PBEsol ΔSCF on r2SCAN geometries predicts that C on Si's site next to interstitial K in α-quartz SiO2 [P3221] (charge +1, atom: C with 4 O at 1.36 to 1.43 Å and 1 K at 2.95 Å, part of the defect) (remark: such values missed their lab check) has a C 1s XPS chemical shift vs. C on the Si site (q = 0) of 0.93 eV. scalar-relativistic CCSD(T) predicts that a free pair of neutral potassium and rubidium atoms (lowest-energy electronic solution found, vs. two non-interacting atoms) (remark: not checked against measurements) has an energy relative to the separated atoms at R = 0.9 Å of 213.3 eV, an energy relative to the separated atoms at R = 1 Å of 144.9 eV, an energy relative to the separated atoms at R = 1.1 Å of 100.9 eV, an energy relative to the separated atoms at R = 1.2 Å of 72.83 eV, an energy relative to the separated atoms at R = 1.3 Å of 52.33 eV and an energy relative to the separated atoms at R = 1.4 Å of 37.96 eV. transition-state theory on optB88-vdW//r2SCAN+rVV10 predicts that H2 adsorbed on bare Co(0001) slab (surface cell area 0.84 nm², p = 10 Pa) (remark: not checked against measurements) has a lg θeq for molecular adsorption at 250 °C, with no reactions considered of -7.5. r2SCAN+rVV10 predicts that the reaction RuCp2 → C10H9Ru* + H* (by C-H scission, with the H going to the surface's N; RuCp2 = bis(cyclopentadienyl)ruthenium) on bare TiN(100) (1.16 nm² cell) has a H–N separation at the saddle point for the bond that forms of 1.27 Å, a dTS(C–H) of the bond cleaved in the reaction of 1.50 Å and a lower bound on ν_imag of the transition state of 1246 cm^-1. a mean-field microkinetic model on RPBE//rev-vdW-DF2 (worse than guessing on published processes) predicts that thermal ALD of RuAl on Al-terminated RuAl(100) from Ru(acac)2(CO)2, then Al(CH3)3 (doses: 10 Pa for 2 s then 100 Pa for 10 s, with 5 s purges, acac: acetylacetonate) (remark: this model missed its lab check; the model has no sink for the precursor's carbon, so any that stays limits growth; saturation is unsure, as dense layers rebuild the surface; no growth of RuAl, with solid Al2O3 favoured; that may be false, as this functional puts deposition too far uphill; the co-reactant alone keeps depositing its own metal; not yet steady) has a net areal density of Al atoms added per cycle at 400 °C of 0.12 atoms/nm² and a net areal density of Ru atoms added per cycle at 400 °C of 0.00 atoms/nm². r2SCAN-D4//ωB97X-D3(BJ) gives the process IO(g) + e⁻ → O⁺(g) + I(g) + 2e⁻ (remark: not checked against measurements) a thermochemical threshold Eth(0 K) of 16.18 eV. PBE0-D3(BJ)//ωB97X-D3(BJ) gives O atom elimination from MnO(OH) upon gas-phase electron capture to leave the Mn(OH)⁻ anion (remark: not checked against measurements) a thermochemical threshold Eth(0 K) of 3.26 eV. HISS predicts that oxygen vacancy near the a-HfO2/a-InGa3Zn2O8 interface (d = 1.0 Å from interface 1 into a-HfO2, local coordination 3 × Hf, EF = EV (a-InGa3Zn2O8), μ ref. O2 molecule) (remark: one site in one model; includes a wider rearrangement of the stack; a lower structure may be missing; not checked against measurements) has a defect formation energy in charge state +2 of -3.88 eV.